First-principles data

crystal & system & functional & remark & transition level above valence band of GaAs (+1/0) [eV] \\
\hline
an O vacancy near the interface of Al2O3 on Ga-terminated GaAs(001) & 0.1 Å into the amorphous Al2O3 from interface 1, the upper cation-terminated (001) face of GaAs against Al2O3 & HISS & one site in one model; a metastable level in HSE06; includes a wider rearrangement of the stack; the same calculation in HSE06 missed its lab check & 1.27 \\